## formation of C₂H₅* and I* from CH₃CH₂I* on the Ru(0001) slab with EtCp preadsorbed at a surface density of 1.9 nm⁻², simulation cell of 1.59 nm² in the surface plane
rev-vdW-DF2 results
remark: this method missed its lab check on clean surfaces' barriers; the clean surface's cell may differ in width; further bonds break past the saddle
transition-state destabilisation relative to the clean surface, both energies referenced to the gas (positive = less stable): 0.25 eV